Simulation summary

C7H3BaNO4 (C2/c) was studied in r2SCAN+rVV10 shifted to the HSE06 gap, where its threshold energy for direct absorption of 1 per micrometer equals 4.60 eV, its calculated onset energy in excess of the band gap Eg equals 0.14 eV, its threshold energy for direct absorption of 10 per micrometer equals 4.84 eV, its direct-transition absorption coefficient α(589 nm) equals 0.00 per μm and its theoretical maximum power conversion efficiency of a 0.5 μm thick solar cell from direct absorption equals 0.0 %.

Bi3O4F (P2/c) was studied in r2SCAN shifted to the HSE06 gap, where its threshold energy for direct absorption of 1 per micrometer equals 3.68 eV, its calculated onset energy in excess of the band gap Eg equals 0.33 eV, its threshold energy for direct absorption of 10 per micrometer equals 4.45 eV, its direct-transition absorption coefficient α(589 nm) equals 0.00 per μm and its theoretical maximum power conversion efficiency of a 0.5 μm thick solar cell from direct absorption equals 0.6 %.

Within r2SCAN shifted to the HSE06 gap, Nd3TaO7 (Cmcm) (remark: 4f levels left out) is found to have a threshold energy for direct absorption of 1 per micrometer of 5.45 eV, a calculated onset energy in excess of the band gap Eg of 0.32 eV, a threshold energy for direct absorption of 10 per micrometer of 5.85 eV, a direct-transition absorption coefficient α(589 nm) of 0.00 per μm and a theoretical maximum power conversion efficiency of a 0.5 μm thick solar cell from direct absorption of 0.0 %.

Tutton salt K2Zn(SeO4)2·6H2O was studied in r2SCAN shifted to the HSE06 gap, where its threshold energy for direct absorption of 1 per micrometer equals 6.93 eV, its calculated onset energy in excess of the band gap Eg equals 0.87 eV, its threshold energy for direct absorption of 10 per micrometer equals 7.39 eV, its direct-transition absorption coefficient α(589 nm) equals 0.00 per μm and its theoretical maximum power conversion efficiency of a 0.5 μm thick solar cell from direct absorption equals 0.0 %.

Within r2SCAN+rVV10 shifted to the HSE06 gap, Cs2PtCl4 (P4/mmm) is found to have a threshold energy for direct absorption of 1 per micrometer of 5.33 eV, a calculated onset energy in excess of the band gap Eg of 1.72 eV, a threshold energy for direct absorption of 10 per micrometer of 5.65 eV, a direct-transition absorption coefficient α(589 nm) of 0.00 per μm and a theoretical maximum power conversion efficiency of a 0.5 μm thick solar cell from direct absorption of 0.0 %.

NaPb2LaBr8 (P2/m) was studied in r2SCAN shifted to the HSE06 gap+SOC, where its threshold energy for direct absorption of 1 per micrometer equals 3.60 eV, its calculated onset energy in excess of the band gap Eg equals 0.28 eV, its threshold energy for direct absorption of 10 per micrometer equals 3.75 eV, its direct-transition absorption coefficient α(589 nm) equals 0.00 per μm and its theoretical maximum power conversion efficiency of a 0.5 μm thick solar cell from direct absorption equals 0.9 %.

Mg2IBr3 (P-3m1) was studied in r2SCAN+rVV10 shifted to the HSE06 gap, where its threshold energy for direct absorption of 1 per micrometer equals 5.29 eV, its calculated onset energy in excess of the band gap Eg equals 0.03 eV, its threshold energy for direct absorption of 10 per micrometer equals 6.04 eV, its direct-transition absorption coefficient α(589 nm) equals 0.00 per μm and its theoretical maximum power conversion efficiency of a 0.5 μm thick solar cell from direct absorption equals 0.0 %.

Within r2SCAN shifted to the HSE06 gap, LiGdO2 (P21/c) is found to have a threshold energy for direct absorption of 1 per micrometer of 5.62 eV, a calculated onset energy in excess of the band gap Eg of 0.28 eV, a threshold energy for direct absorption of 10 per micrometer of 6.27 eV, a direct-transition absorption coefficient α(589 nm) of 0.00 per μm and a theoretical maximum power conversion efficiency of a 0.5 μm thick solar cell from direct absorption of 0.0 %.

Within r2SCAN+rVV10 shifted to the HSE06 gap, Na2InCl5 (Cmcm) is found to have a threshold energy for direct absorption of 1 per micrometer of 4.38 eV, a calculated onset energy in excess of the band gap Eg of 0.15 eV, a threshold energy for direct absorption of 10 per micrometer of 5.04 eV, a direct-transition absorption coefficient α(589 nm) of 0.00 per μm and a theoretical maximum power conversion efficiency of a 0.5 μm thick solar cell from direct absorption of 0.0 %.

BaUTiO6 (P21/c) was studied in r2SCAN shifted to the HSE06 gap, where its threshold energy for direct absorption of 1 per micrometer equals 4.04 eV, its calculated onset energy in excess of the band gap Eg equals 0.16 eV, its threshold energy for direct absorption of 10 per micrometer equals 4.29 eV, its direct-transition absorption coefficient α(589 nm) equals 0.00 per μm and its theoretical maximum power conversion efficiency of a 0.5 μm thick solar cell from direct absorption equals 0.0 %.

Within r2SCAN+rVV10 shifted to the HSE06 gap, AcIBrF (R3m) is found to have a threshold energy for direct absorption of 1 per micrometer of 4.59 eV, a calculated onset energy in excess of the band gap Eg of 0.05 eV, a threshold energy for direct absorption of 10 per micrometer of 5.63 eV, a direct-transition absorption coefficient α(589 nm) of 0.00 per μm and a theoretical maximum power conversion efficiency of a 0.5 μm thick solar cell from direct absorption of 0.0 %.

CsMgPuS3 (Cmcm) was studied in r2SCAN+rVV10 shifted to the HSE06 gap, where its threshold energy for direct absorption of 1 per micrometer equals 3.33 eV, its calculated onset energy in excess of the band gap Eg equals 0.19 eV, its threshold energy for direct absorption of 10 per micrometer equals 4.48 eV, its direct-transition absorption coefficient α(589 nm) equals 0.00 per μm and its theoretical maximum power conversion efficiency of a 0.5 μm thick solar cell from direct absorption equals 0.9 %.

Ra3HfSn2O9 (P-3m1) was studied in r2SCAN shifted to the HSE06 gap, where its threshold energy for direct absorption of 1 per micrometer equals 4.07 eV, its calculated onset energy in excess of the band gap Eg equals 0.17 eV, its threshold energy for direct absorption of 10 per micrometer equals 5.05 eV, its direct-transition absorption coefficient α(589 nm) equals 0.00 per μm and its theoretical maximum power conversion efficiency of a 0.5 μm thick solar cell from direct absorption equals 0.0 %.

Within r2SCAN+rVV10 shifted to the HSE06 gap, K3SbSeS3 (R3c) is found to have a threshold energy for direct absorption of 1 per micrometer of 3.37 eV, a calculated onset energy in excess of the band gap Eg of 0.24 eV, a threshold energy for direct absorption of 10 per micrometer of 3.62 eV, a direct-transition absorption coefficient α(589 nm) of 0.00 per μm and a theoretical maximum power conversion efficiency of a 0.5 μm thick solar cell from direct absorption of 1.8 %.

P2N6H10S (P21/c) was studied in r2SCAN+rVV10 shifted to the HSE06 gap, where its threshold energy for direct absorption of 1 per micrometer equals 6.11 eV, its calculated onset energy in excess of the band gap Eg equals 0.46 eV, its threshold energy for direct absorption of 10 per micrometer equals 6.66 eV, its direct-transition absorption coefficient α(589 nm) equals 0.00 per μm and its theoretical maximum power conversion efficiency of a 0.5 μm thick solar cell from direct absorption equals 0.0 %.

Within r2SCAN shifted to the HSE06 gap+SOC, YBiSn2O7 (Imma) is found to have a threshold energy for direct absorption of 1 per micrometer of 4.05 eV, a calculated onset energy in excess of the band gap Eg of 0.37 eV, a threshold energy for direct absorption of 10 per micrometer of 4.29 eV, a direct-transition absorption coefficient α(589 nm) of 0.00 per μm and a theoretical maximum power conversion efficiency of a 0.5 μm thick solar cell from direct absorption of 0.0 %.